Calculated properties

formula; symmetry; theory; result
orthorhombic ZnInSb; Pnma, No. 62; r2SCAN+rVV10; "absorption of a small sphere in water (400 to 700 nm) 6.3 μm²/μm³; absorption of a small sphere in water (700 to 1350 nm) 1.7 μm²/μm³"
cubic FrRb2Sb; Fm-3m, No. 225; r2SCAN+rVV10; volume 43.8 Å³ per atom
D03 Fe3Ni; -; r2SCAN; "unscreened plasma energy of free electrons 6.75 eV; lowest plasmon 7.03 eV; plasmonic quality −ε1/ε2 at 633 nm 0.29; sunlight absorbed by an opaque piece 33 %; daylight through a 10 nm film 19 %; mean interband ε2 from 800 to 2500 nm 28"
monoclinic LiCrAs2O7; C2, No. 5; r2SCAN+U; distance to the next valence band of its spin 0.02 eV
hexagonal Zr2VIr3; P6_3/mmc, No. 194; r2SCAN; resistivity times mean free path along worst axis 19.7 ×10⁻¹⁶ Ω m²
PtAu2Sn2Ge2; C2/m; r2SCAN; "electrons per atom (filled shells, Sn 5p) 2.4; band centre from the Fermi level (filled shells, Sn 5p) -3.77 eV; electrons per atom (filled shells, Ge 4s) 1.6; band centre from the Fermi level (filled shells, Ge 4s) -8.52 eV; electrons per atom (filled shells, Ge 4p) 2.8; band centre from the Fermi level (filled shells, Ge 4p) -3.44 eV"
tetragonal Ba2Pd4ZnSn3; P-4m2, No. 115; r2SCAN; states at Fermi level with spin-orbit coupling 0.53 per eV per atom
alpha-krypton(II) fluoride; -; r2SCAN+rVV10; volume 17.6 Å³ per atom
triclinic C11H6ClMnO4S; P-1, No. 2; r2SCAN+rVV10; "elastic constant (C24) 0.5 GPa; elastic constant (C25) 0.2 GPa; elastic constant (C26) 1.1 GPa; elastic constant (C34) 6.3 GPa; elastic constant (C35) -1.9 GPa; elastic constant (C36) 1.6 GPa"
orthorhombic Nb12MoIn3; Pmmm, No. 47; r2SCAN; volume 18.4 Å³ per atom
cubic KBaRhF6; F-43m, No. 216; r2SCAN; "electron density of states mass 4.5 m_e; effective density of conduction states at 300 K 2.4e+20 per cm³; distance to the next conduction band 0.34 eV; hole mass 8.6 m_e; hole density of states mass 27 m_e; effective density of valence states at 300 K 3.6e+21 per cm³"
cubic Sr6Sn2NS; Fm-3m, No. 225; r2SCAN+rVV10; "permittivity at 633 nm (ε1) 11; permittivity at 633 nm (ε2) 3.7"
Sb16Te3; R-3m; r2SCAN+rVV10; "states at the Fermi level per eV per atom of its element (Sb 5s) 0.006; states at the Fermi level per eV per atom of its element (Sb 5p) 0.041; states at the Fermi level per eV per atom of its element (Te 5s) 0.008; states at the Fermi level per eV per atom of its element (Te 5p) 0.038"
La4Ge2As; I-42d; r2SCAN; bulk modulus 56 GPa
monoclinic Na2Mn2VSe6; C2/m, No. 12; r2SCAN; "mean Bader basin volume (Na) 9.8 Å³; mean Bader basin volume (Mn) 10.7 Å³; mean Bader basin volume (V) 10.8 Å³; mean Bader basin volume (Se) 32.4 Å³"
orthorhombic Mo12FeSi3; Pmmm, No. 47; r2SCAN; "mean Bader basin volume (Mo) 14.8 Å³; mean Bader basin volume (Fe) 12.3 Å³; mean Bader basin volume (Si) 14.7 Å³"